amorphous InGaZnO4 (cooled at 270 K/ps), O atom (bonded to 1 In and 2 Ga; 3.73 Å from the defect) at an O vacancy (charge +2; the missing O was bonded to 1 In and 2 Zn; nearest metals Zn at 1.9 Å, Zn at 2.3 Å, In at 2.4 Å, Zn at 3.3 Å and In at 3.3 Å)
functional: HSE06 on r2SCAN geometries
remark: such values missed their lab check; a learned potential made the glass
electric quadrupole coupling constant C_Q of the O-17 nucleus: 3.62 MHz

α-quartz SiO2, (Cu_i + C_Si) complex, most favourable atomic arrangement for each defect charge
functional: HSE
remark: the supercell may bias an open shell's anisotropy; not checked against measurements
hydrostatic strain-induced shift in formation energy for charge state q = 0 at ΔV/V = -1.5%: 84 meV
hydrostatic strain-induced shift in formation energy for charge state q = 0 at ΔV/V = +1.5%: -74 meV
formation energy at -2% (001) biaxial strain relative to the unstrained crystal, q = 0: 374 meV
formation energy at +2% (001) biaxial strain relative to the unstrained crystal, q = 0: -339 meV
strain-induced shift in formation energy for the lowest-energy defect orientation, uniaxial stress along [100], -1% strain, q = 0: 61 meV
strain-induced shift in formation energy for the lowest-energy defect orientation, uniaxial stress along [100], +1% strain, q = 0: -107 meV